DFT results

formula	system	method	remark	¹³⁹La Fermi contact hyperfine coupling [MHz]	b(¹³⁹La) (A∥ = a_iso + 2b) [MHz]
hexagonal La2O3	hafnium–vacancy complex (Hf_La–V_O), charge -3, spin 1, on the O site with 4 La at a mean 2.39 Å, about Cs symmetry, nucleus: La with 7 O at 2.36 to 2.79 Å, 3.69 Å from the atom with the most spin	DD-PBE0 on HSE06 geometries	hardly checked against measurements for such a metal; the ground state is unsure; the orbital term is left out, and may be large; the isotropic part lacks core polarization	80.1	9.65